DFT results

compound	symmetry	system	method	remark	surface energy [J m⁻²]
CuBe2AlO4	P-3m1	(10-13) surface	r2SCAN+U	-	1.6
Lu₃Pd	Pnma, No. 62	(011) surface plane	r2SCAN+rVV10	-	1.4
SrCaHf2O6	P21/m	(101) surface	r2SCAN+rVV10	-	1.5
Ag₃CaF₆	Cmmm, No. 65	(131) surface plane	DFT (r2SCAN)	may be polar	0.4